First-principles data

crystal	space group	case	functional	remark	result
(La, Nb) co-doped monoclinic HfO2 (P21/c) with 6.25% La and 6.25% Nb on the cation sites	-	film constrained in plane to the (001) net of the polar phase, biaxially strained by +2%, own lowest-energy orientation, alloy modeled by one Hf28La2Nb2O64 SQS	HSE06 on r²SCAN+rVV10 geometries	not checked against measurements	theoretical band gap (counting any defect levels) 4.50 eV
zinc-blende BP	F-43m	interstitial C, charge +1, 1 unpaired electron, no free-carrier scattering, 1e20 defects/cm³	HSE06 (partly with r²SCAN force constants) + T-matrix and Boltzmann transport	the same calculation in r2SCAN missed its lab check on dopants that give free carriers; leaves out scattering by the defect's spin or reorientation; from a small supercell, whose images affect the defect strongly	mean phonon-defect scattering rate from the force-constant change alone (1.5 THz) 0.15 ns⁻¹; mean phonon-defect scattering rate from the force-constant change alone (2 THz) 0.50 ns⁻¹; mean phonon-defect scattering rate from the force-constant change alone (3 THz) 3.3 ns⁻¹; mean phonon-defect scattering rate from the force-constant change alone (4 THz) 16 ns⁻¹; mean phonon-defect scattering rate from the force-constant change alone (6 THz) 130 ns⁻¹; mean phonon-defect scattering rate from the force-constant change alone (8 THz) 90 ns⁻¹
defect complex V_O + 2 H near the heterointerface of an amorphous HfO2 film on amorphous InGa3Zn2O8	-	at a depth of 0.1 Å in amorphous HfO2 from interface 2	r2SCAN	one site in one model; not checked against measurements	binding energy (positive if bound) relative to 2 free H atoms (charge 0 before and after) 4.21 eV
amorphous InGaZnO4	-	O atom (bonded to 1 In and 2 Ga; 3.74 Å from the defect) at interstitial H (charge +1; as a hydroxyl; nearest metals Ga at 2.3 Å, Zn at 2.6 Å, In at 2.8 Å, In at 2.9 Å and In at 3.0 Å)	r2SCAN	such values missed their lab check; a learned potential made the glass; includes a lasting rearrangement of the glass	quadrupole coupling C_Q of ¹⁷O 5.54 MHz; field-gradient asymmetry η 0.68
CHNH(a) → CH(a) + NH(a) on the nickel (111) surface	-	-	harmonic transition-state theory on rev-vdW-DF2	this method missed its lab check on barriers	log10 of the forward rate constant in s⁻¹ (200 °C) 4.7; log10 of the forward rate constant in s⁻¹ (300 °C) 6.1; log10 of the forward rate constant in s⁻¹ (400 °C) 7.2; log10 of the backward rate constant in s⁻¹ (300 °C, per site at unit coverages) 1.8
gas-phase dissociation HfMe2 → HfMe + CH3	-	-	B2GP-PLYP-D3(BJ)//ωB97X-D3(BJ)	not checked against measurements; the spin-orbit correction may lower a closed shell slightly too much	bond dissociation energy at 0 K 3.02 eV
the aqueous cleavage of the Si-Si bond of Si(SiH3)(OH)2-SiH3 (a cluster model of silicon) by HF with HCl	-	3 further explicit waters, etchant at 1 mol/L, its parts already together, associative path	PBE0-D3(BJ)/SMD//B3LYP-D4	this method missed its lab check	Gibbs energy of the reactant complex relative to the separated reactants (25 °C) 13.5 kJ/mol; Gibbs energy of the first transition state relative to the separated reactants (Si-F forms and H transfer, 25 °C) 71.0 kJ/mol; Gibbs energy of the intermediate relative to the separated reactants (adduct, 25 °C) 63.3 kJ/mol; Gibbs energy of the second transition state relative to the separated reactants (Si-Si breaks and 2 H transfers, 25 °C) 92.0 kJ/mol; Gibbs energy of the product complex relative to the separated reactants (25 °C) -90.3 kJ/mol
first transition state in the aqueous cleavage of the Si-O bond of Si(OSiH3)(OH)2-OSiH3 (a cluster model of SiO2) by F⁻ with NH4⁺	-	3 further explicit waters, etchant at 1 mol/L, its parts already together, associative path; at this point: Si-F forms	B3LYP-D4/C-PCM	-	Si-O distance (bond to the leaving group) 1.678 Å; magnitude of the imaginary frequency 138 cm-1; Si-F distance (forming bond) 2.133 Å; angle between the forming bond and the bond to the leaving group 177 degrees
amorphous In-Ga-Zn oxide (In:Ga:Zn = 1:3:2)	-	O atom (bonded to 2 Ga and 1 Zn; 2.66 Å from the defect) at an O vacancy (charge 0; the missing O was bonded to 3 Ga; nearest metals Ga at 1.4 Å, Ga at 1.6 Å, Ga at 3.3 Å, Zn at 3.3 Å and Zn at 3.3 Å)	HSE06 on r²SCAN geometries	such values missed their lab check; a learned potential made the glass	quadrupole coupling C_Q of ¹⁷O 5.16 MHz
Si3N4(0001) (β phase, NH2: 6.0 nm⁻², NH: 6.0 nm⁻²)	-	C atom (bonded to 3 F and C; C-F 1.34 to 1.35 Å, C-C 1.53 Å) of intact adsorbed hexafluoroacetylacetone (enol), coverage = 0.67/nm2	r²SCAN ΔSCF on r²SCAN+rVV10 geometries	its lab check passed, but had no case like this; at best metastable, as a reacted form is lower; less sure, as electrons probably drifted into a level that the hole pulls down	core-level C 1s binding energy (from the vacuum level of the adsorbate-free surface, calibrated to one measured line) 295.60 eV
an isolated pair of neutral Li and Cs atoms	-	lowest electronic state found, relative to the separate atoms	scalar-relativistic ωB97M-V	not checked against measurements	interaction energy (0.8 Å apart) 100.7 eV; interaction energy (0.9 Å apart) 68.82 eV; interaction energy (1 Å apart) 48.60 eV; interaction energy (1.1 Å apart) 34.95 eV; interaction energy (1.2 Å apart) 25.28 eV; interaction energy (1.3 Å apart) 18.28 eV
gaseous BBr2	-	-	PBE0-D3(BJ)	-	dipole moment 0.41 D; HOMO energy -6.30 eV; theoretical HOMO-LUMO gap 4.06 eV; zero-point energy 9.6 kJ/mol; standard entropy at 298 K 293 J/(mol K); harmonic wavenumber of the strongest infrared band 865 cm-1
complexation equilibrium [Cu(H2O)6]²⁺ + SO4²⁻ ⇌ [Cu(SO4)(H2O)5] + H2O in water	-	ligand, in any protonation state: sulfate	r²SCAN-D4/SMD//B3LYP-D4 with no outer waters	the same calculation in ωB97M-V/SMD missed its lab check; the method's mean absolute error on like measurements is 8.8 log units	log10 of the binding constant at 25 °C 14.3
NO* adlayer on Si–Ti-terminated C54-TiSi2(131) (cell axes a < b < c)	-	periodic surface cell of 1.11 square nanometres	RPBE//rev-vdW-DF2	not checked against measurements; lies above a mixture of thinner and denser layers in rev-vdW-DF2	mean adsorption energy per adsorbate (negative if bound) (4.5 per nm²) -2.25 eV
Si(100)-(2×1), with one H on each dimer atom	-	surface Si atom (bonded to 2 H and 2 Si; 0.1 Å above the adsorbate-free surface's top heavy atom) beside reacted SF6 (split into F4S (with no bond to the surface) and 2 × F (on Si)), coverage 0.85 per nm²	PBEsol ΔSCF on r²SCAN+rVV10 geometries	its lab check passed, but had no case like this; other products may be lower	core-level Si 2p3/2 binding energy (from the vacuum level of the adsorbate-free surface, calibrated to one measured line) 104.23 eV; core-level Si 2p3/2 binding-energy shift (relative to the substrate's own line) 0.24 eV
Al(N(CH3)2)2(acac)* on Al–Rh-terminated RhAl(110)	-	acac: acetylacetonate	optB88-vdW//rev-vdW-DF2	the same calculation in rev-vdW-DF2 missed its lab check	adsorption energy (negative if bound) -2.32 eV; formation energy (against Al(s), CH4(g), H2O(g), NH3(g) and H2(g)) 4.01 eV
the reaction Ta(HI)(NH)* → Ta(NH)* + HI* on N-terminated ε-TaN(10-11)	-	-	rev-vdW-DF2	-	Ta-I distance in the transition state (breaking bond) 3.64 Å; magnitude of the transition state's imaginary frequency (rigid slab) 24 cm-1; net Bader charge on the adsorbate in the transition state 0.50 e; zero-point correction to the forward barrier 0.00 eV
amorphous indium gallium oxide with an atomic In:Ga ratio of 3:1	-	O atom (of a hydroxyl; neighbours Ga at 2.03 Å (which has 6 O), In at 2.29 Å (6 O), In at 2.32 Å (4 O); H at 0.966 Å; 0.97 Å from the defect) at interstitial H (charge -1; as a hydroxyl; nearest metals In at 2.6 Å, Ga at 2.6 Å, In at 2.8 Å, In at 2.8 Å and In at 3.1 Å)	r2SCAN	not checked against measurements; a learned potential made the glass; it may ionize in a larger cell; metals trap two of the electrons, and in HSE06 such forms are almost never as stable as charge +1; includes a lasting rearrangement of the glass; without the cell's charged background, about 0.2 eV higher per unit of positive charge; with the core hole its sign may differ	initial-state O 1s binding-energy shift (relative to its element's mean in the defect-free film) 0.50 eV; initial-state O 1s binding-energy shift (relative to the same atom without the defect) 0.43 eV
gas-phase dissociative ionization e⁻ + RuCpMe(CO) → RuMe(CO)⁺ + Cp + 2 e⁻	-	-	B2GP-PLYP-D3(BJ)//ωB97X-D3(BJ)	not checked against measurements	thermochemical threshold energy at 0 K 11.66 eV
EtOH adsorbed on bare rutile TiO2(110)	-	adsorbed without dissociation, 0.87/nm²	r²SCAN+rVV10	-	shortest bond from adsorbate O to surface Ti 2.14 Å; shortest hydrogen bond (O-H···O, from the adsorbate's H to the acceptor) 1.90 Å; largest change in C-O bond length on adsorption 0.023 Å; largest change in O-H bond length on adsorption 0.023 Å
Al(CH3)2ClI + ScI2 → Al(CH3)ClI + Sc(CH3)I2 reaction with all species adsorbed on Al/Sc-terminated Al3Sc(111)	-	-	harmonic transition-state theory on optB88-vdW//rev-vdW-DF2	the same calculation in rev-vdW-DF2 missed its lab check on barriers; close to its periodic image, so may depend on the cell's size; the barrier may be too low, as DFT didn't follow the whole path; a lower minimum lies just before the saddle; only an estimate, as no saddle converged	log10 of the forward rate constant in s⁻¹ (200 °C, per site at unit coverages) 2.0; log10 of the forward rate constant in s⁻¹ (300 °C, per site at unit coverages) 3.9; log10 of the forward rate constant in s⁻¹ (400 °C, per site at unit coverages) 5.2
stack of SiO2 on the polar faces of 4H-SiC (model 2)	-	interface 2, the C face, (000-1), of 4H-SiC against SiO2	r2SCAN	one small model of the interface; the same calculation in HSE06 missed its lab check	valence band offset (VBM of 4H-SiC less that of amorphous SiO2) 2.28 eV; conduction band offset (CBM of amorphous SiO2 less that of 4H-SiC) 1.48 eV
Ag at the coincidence interface of Cu(111) with N-terminated WC-type TaN(0001)	-	one solute atom per 0.66 nm², matched at 4:3 surface cells, rotated by 30°, TaN strained by -0.6% and -0.6%	r2SCAN	this method missed its lab check; an idealized interface, with no sites tried inside the TaN; the fracture surfaces are metastable; the host has moments that may be an artifact	Rice-Wang change in the work of separation per solute atom (negative if embrittling) (solute on the TaN fracture surface) 0.27 eV; change in the work of separation per area (solute on the TaN fracture surface) 0.07 J/m²
the gas-phase dissociation GeH(OH) → GeH + OH	-	-	r²SCAN-D4//ωB97X-D3(BJ)	not checked against measurements	bond dissociation energy at 0 K 4.22 eV
Al2O3(0001) (α phase, clean surface)	-	C atom (in C3H5O2; bonded to 2 H and 2 C) of reacted EtCOOH (split into C3H5O2 (on Al) and H (on O)), coverage = 0.73/nm2	PBEsol ΔSCF on r²SCAN+rVV10 geometries	not checked against measurements; other products may be lower	core-level C 1s binding-energy shift (relative to C bonded to 2 H and 2 C in gaseous EtCOOH) -0.86 eV
amorphous multicomponent oxide with In, Ga and Zn cations in a mole ratio of 2:2:1	-	In atom (bonded to 5 O; 3.75 Å from the defect) at interstitial H (charge -1; as H on metal; nearest metals In at 1.8 Å, Ga at 2.7 Å, In at 2.9 Å, Ga at 3.3 Å and Ga at 3.7 Å)	r2SCAN	such values missed their lab check, which had only other elements; a learned potential made the glass; usually not the lowest form at this charge; includes a lasting rearrangement of the glass	quadrupole coupling C_Q of ¹¹⁵In 141 MHz; field-gradient asymmetry η 0.86
gaseous Ti(MeCp)(NEtMe)3	-	-	PBE0-D3(BJ)	-	shortest Ti-C distance (centre to ligand) 2.385 Å; longest Ti-C distance (centre to ligand) 2.438 Å; shortest Ti-N distance (centre to ligand) 1.914 Å; longest Ti-N distance (centre to ligand) 1.935 Å; intrinsic atomic orbital charge on the central Ti 1.29 e; Bader charge on the central Ti 2.04 e
cubic gallium arsenide	-	substitutional K impurity at the Ga site (KGa), defect charge -2, K in a relaxed off-site position, scattering by free carriers excluded, 1e20 defects per cm³, at 300 K within the RTA	PBEsol (partly with r²SCAN force constants) + T-matrix and Boltzmann transport	the same calculation in r2SCAN missed its lab check on dopants that give free carriers; the defect's scattering is probably a little low; from a small supercell, whose images affect the defect strongly; rough, as an atom is too loosely held to be harmonic	phonon frequency (below which 50% of the heat is carried) 1.7 THz; phonon mean free path (below which 50% of the heat is carried) 44 nm
gaseous ReOCl	-	name: chlorooxorhenium	ωB97M-V//ωB97X-D3(BJ)	the singlet is spin-contaminated, so the true gap is probably about twice this	electronic energy of the singlet relative to the triplet 0.35 eV
Al substituting for Co at the coincidence interface of Si-terminated CoSi2(111) with β-Si3N4(0001)	-	solute coverage 1 atom per 0.49 nm², 4:1 coincidence cell, 0° rotation, Si3N4 strained -1.2% and -1.2%	RPBE	not checked against measurements; an idealized interface, with no sites tried inside the Si3N4	segregation energy from a substitutional site in bulk CoSi2 (negative if bound) (most stable site) -1.06 eV
wurtzite-structure GaN containing 8.33 at.% magnesium and 8.33 at.% hafnium relative to total cations	-	(0001) thin film under -2% biaxial strain, one quasirandom Ga40Mg4Hf4N48 supercell	r²SCAN+rVV10	not checked against measurements	electromechanical coupling kt² 2.1 %
elementary step *ZnF + *H → *Zn + *HF over Mo(110)	-	-	optB88-vdW//rev-vdW-DF2	this method puts whole depositions too far uphill	reaction energy (each species adsorbed separately) 1.42 eV